Computed values

1. tetragonal P4mm PbZr0.5Ti0.5O3(001) slab between two Rh-terminated RhAl(001) contacts held at the same potential, 17 cation planes thick, ending in PbO, ordered alloy, CsCl-type RhAl strained to fit the film, abrupt single-domain model, planes counted from the interface that the polarization points away from: r2SCAN+rVV10 (remark: not checked against measurements; the electrode is strained by up to 5.2%) out-of-plane polar cation-anion offset in cation plane 1 0.54 Å, out-of-plane polar cation-anion offset in cation plane 2 0.31 Å, out-of-plane polar cation-anion offset in cation plane 3 0.47 Å, out-of-plane polar cation-anion offset in cation plane 4 0.35 Å, out-of-plane polar cation-anion offset in cation plane 5 0.47 Å, out-of-plane polar cation-anion offset in cation plane 6 0.35 Å
2. short-circuited Pt(111)/Hf0.5Zr0.5O2(111)/Pt(111) capacitor with the film in the ferroelectric Pca2_1 phase, 6 cation planes thick, ordered alloy, fcc Pt strained to fit the film, abrupt single-domain model, polarization counted from cubic fluorite, with 1/2 O added and 1/2 H added for each outermost cation at its top interface, polarized away from the top interface, planes counted from the interface that the polarization points away from: r2SCAN+rVV10 (remark: not checked against measurements; an electrode reconstructed) out-of-plane polar cation-anion offset in cation plane 1 0.15 Å, out-of-plane polar cation-anion offset in cation plane 2 0.14 Å, out-of-plane polar cation-anion offset in cation plane 3 0.14 Å, out-of-plane polar cation-anion offset in cation plane 4 0.14 Å, out-of-plane polar cation-anion offset in cation plane 5 0.14 Å, out-of-plane polar cation-anion offset in cation plane 6 0.20 Å
3. short-circuited metal-insulator-metal stack (metal: Mo(110), insulator: wurtzite Al0.67Sc0.33N(0001)), 8 cation planes thick, ordered alloy with zigzag chains of the rarer cation, bcc Mo strained to fit the film, abrupt single-domain model, with 1/3 H added for each outermost cation at its top interface, polarized away from the top interface, planes counted from the interface that the polarization points away from: r2SCAN+rVV10 (remark: not checked against measurements) out-of-plane polar cation-anion offset in cation plane 1 0.54 Å, out-of-plane polar cation-anion offset in cation plane 2 0.51 Å, out-of-plane polar cation-anion offset in cation plane 3 0.51 Å, out-of-plane polar cation-anion offset in cation plane 4 0.52 Å, out-of-plane polar cation-anion offset in cation plane 5 0.52 Å, out-of-plane polar cation-anion offset in cation plane 6 0.52 Å
4. a shorted capacitor of wurtzite AlN (0001) between Pt(111) electrodes, 8 cation planes thick, fcc Pt strained to fit the film, abrupt single-domain model, with 1/3 N added for each outermost cation at its top interface, polarized away from the top interface, planes counted from the interface that the polarization points away from: r2SCAN+rVV10 (remark: not checked against measurements; an electrode reconstructed) out-of-plane polar cation-anion offset in cation plane 1 0.54 Å, out-of-plane polar cation-anion offset in cation plane 2 0.60 Å, out-of-plane polar cation-anion offset in cation plane 3 0.60 Å, out-of-plane polar cation-anion offset in cation plane 4 0.60 Å, out-of-plane polar cation-anion offset in cation plane 5 0.60 Å, out-of-plane polar cation-anion offset in cation plane 6 0.60 Å
5. a shorted capacitor of polar (Pca21) ZrO2 (111) between Ru(0001) electrodes, 6 cation planes thick, hcp Ru strained to fit the film, abrupt single-domain model, polarization counted from cubic fluorite, polarized from bottom to top, with one O vacancy just above cation plane 4 from the bottom (by its place in the cubic fluorite), on a site that is threefold in the bulk, one per 46 Å², neutral cell, planes counted from the interface that the polarization points away from: r2SCAN+rVV10 (remark: not checked against measurements) out-of-plane polar cation-anion offset in cation plane 1 0.12 Å, out-of-plane polar cation-anion offset in cation plane 2 0.15 Å, out-of-plane polar cation-anion offset in cation plane 3 0.14 Å, out-of-plane polar cation-anion offset in cation plane 4 0.16 Å, out-of-plane polar cation-anion offset in cation plane 5 0.28 Å, out-of-plane polar cation-anion offset in cation plane 6 0.33 Å
6. a shorted capacitor of polar (Pca21) Hf0.5Zr0.5O2 (111) between Ru(0001) electrodes, 6 cation planes thick, ordered alloy, hcp Ru strained to fit the film, abrupt single-domain model, polarization counted from cubic fluorite, with Al in place of the metal of the electrode's first plane at its top interface, polarized away from the top interface, planes counted from the interface that the polarization points away from: r2SCAN+rVV10 (remark: not checked against measurements) out-of-plane polar cation-anion offset in cation plane 1 0.21 Å, out-of-plane polar cation-anion offset in cation plane 2 0.22 Å, out-of-plane polar cation-anion offset in cation plane 3 0.21 Å, out-of-plane polar cation-anion offset in cation plane 4 0.21 Å, out-of-plane polar cation-anion offset in cation plane 5 0.21 Å, out-of-plane polar cation-anion offset in cation plane 6 0.26 Å
7. a shorted capacitor of tetragonal (P4mm) KNbO3 (001) between Ru-ended RuAl(001) electrodes, 16 cation planes thick, ending in NbO2 below and KO above, CsCl-type RuAl strained to fit the film, abrupt single-domain model, polarized toward the top interface, planes counted from the interface that the polarization points away from: r2SCAN+rVV10 (remark: not checked against measurements; the electrode is strained by up to 5.8%) out-of-plane polar cation-anion offset in cation plane 1 0.02 Å, out-of-plane polar cation-anion offset in cation plane 2 0.10 Å, out-of-plane polar cation-anion offset in cation plane 3 0.11 Å, out-of-plane polar cation-anion offset in cation plane 4 0.07 Å, out-of-plane polar cation-anion offset in cation plane 5 0.11 Å, out-of-plane polar cation-anion offset in cation plane 6 0.06 Å